DFT results

Calculations on V3B4 [Immm] with r²SCAN yield a vibrational free energy (50 K) of 94 meV/atom, a vibrational free energy (100 K) of 94 meV/atom, a vibrational free energy (200 K) of 91 meV/atom, a vibrational free energy (298 K) of 82 meV/atom, a vibrational free energy (600 K) of 26 meV/atom and a vibrational free energy (1000 K) of -100 meV/atom. Calculations on Cu2BeSiTe4 [I-42m] with r2SCAN+rVV10 yield a vibrational free energy (50 K) of 33 meV/atom, a vibrational free energy (100 K) of 29 meV/atom, a vibrational free energy (200 K) of 8 meV/atom, a vibrational free energy (298 K) of -23 meV/atom, a vibrational free energy (600 K) of -160 meV/atom and a vibrational free energy (1000 K) of -401 meV/atom. Calculations on YF3 [Cmcm] with r²SCAN yield a vibrational free energy (50 K) of 52 meV/atom, a vibrational free energy (100 K) of 50 meV/atom, a vibrational free energy (200 K) of 40 meV/atom, a vibrational free energy (298 K) of 22 meV/atom, a vibrational free energy (600 K) of -74 meV/atom and a vibrational free energy (1000 K) of -259 meV/atom. With r2SCAN+U, we obtain for BaFeRhO6 [P312] a vibrational free energy (50 K) of 65 meV/atom, a vibrational free energy (100 K) of 63 meV/atom, a vibrational free energy (200 K) of 53 meV/atom, a vibrational free energy (298 K) of 36 meV/atom, a vibrational free energy (600 K) of -54 meV/atom and a vibrational free energy (1000 K) of -228 meV/atom. With r2SCAN+rVV10, we obtain for CdTe [P6422] a vibrational free energy (50 K) of 16 meV/atom, a vibrational free energy (100 K) of 6 meV/atom, a vibrational free energy (200 K) of -27 meV/atom, a vibrational free energy (298 K) of -72 meV/atom, a vibrational free energy (600 K) of -254 meV/atom and a vibrational free energy (1000 K) of -556 meV/atom. Calculations on RbO3 [P21/c] with r²SCAN yield a vibrational free energy (50 K) of 55 meV/atom, a vibrational free energy (100 K) of 49 meV/atom, a vibrational free energy (200 K) of 28 meV/atom, a vibrational free energy (298 K) of -2 meV/atom, a vibrational free energy (600 K) of -133 meV/atom and a vibrational free energy (1000 K) of -361 meV/atom. With r²SCAN, we obtain for SrMg2Au [Cmcm] a vibrational free energy (50 K) of 24 meV/atom, a vibrational free energy (100 K) of 18 meV/atom, a vibrational free energy (200 K) of -6 meV/atom, a vibrational free energy (298 K) of -42 meV/atom, a vibrational free energy (600 K) of -195 meV/atom and a vibrational free energy (1000 K) of -459 meV/atom. With r²SCAN, we obtain for IrPSe [Pca21] a vibrational free energy (50 K) of 47 meV/atom, a vibrational free energy (100 K) of 45 meV/atom, a vibrational free energy (200 K) of 34 meV/atom, a vibrational free energy (298 K) of 13 meV/atom, a vibrational free energy (600 K) of -91 meV/atom and a vibrational free energy (1000 K) of -287 meV/atom.